First-principles data

r²SCAN shifted to the HSE06 gap run on Eu(BF4)Cl (Pmn21) finished: onset of direct absorption at 1 per μm = 4.90 eV, calculated onset above band gap = 0.08 eV, onset of direct absorption at 10 per μm = 5.21 eV, direct absorption at 589 nm = 0.00 per μm, efficiency of an ideal solar cell 0.5 μm thick by direct absorption = 0.0 %
r2SCAN run on Mn4WNb3 (Pmmm) finished: resistivity times mean free path along worst axis = 15.3 ×10⁻¹⁶ Ω m²
r2SCAN run on Ru4LaB4 (P42/n) finished: quadrupole coupling size (Ru) = 75.3 MHz, highest NQR line (Ru) = 21.5 MHz, field gradient Vzz (B) = 1.25 ×10²¹ V/m², field gradient's asymmetry (B) = 0.46, quadrupole coupling size (B) = 1.23 MHz, highest NQR line (B) = 0.636 MHz
r2SCAN run on Ba2PtGe (P21/m) finished: formation energy = -0.81 eV per atom
r2SCAN run on Y2NiIn3 (Pmm2) finished: unscreened plasma energy of free electrons = 4.06 eV, least unscreened plasma energy over polarisations = 2.59 eV, lowest plasmon = 12.74 eV, plasmonic quality −ε1/ε2 at 633 nm = 0.11, sunlight absorbed by an opaque piece = 44 %, daylight through a 10 nm film = 30 %
r²SCAN+U+rVV10 run on TiMgKBr6 (Cc) finished: electron density of states mass = 7.4 m_e, effective density of conduction states at 300 K = 5e+20 per cm³, distance to the next conduction band of its spin = 0.00 eV, distance to the conduction bottom of the other spin = 0.69 eV, hole mass = 10 m_e, hole density of states mass = 7.4 m_e
r2SCAN run on AgRh3Mg4 (I4/mmm) finished: width of hyperbolic range = 0.00 eV, mean interband ε2 from 800 to 2500 nm = 30
r2SCAN run on Pd3Ir (I4/mmm) finished: formation energy = 0.15 eV per atom
r2SCAN run on SrCuCmS3 (Cmcm) finished: net moment = 0.00 μB per formula unit
r2SCAN run on HfZn (Pm-3m) finished: formation energy = -0.23 eV per atom
r2SCAN run on RuSnBa2O6 (Fm-3m) finished: volume = 13.6 Å³ per atom
r2SCAN run on BaNb2O6 (Pbam) finished: quadrupole coupling size (Nb) = 52.2 MHz, highest NQR line (Nb) = 8.16 MHz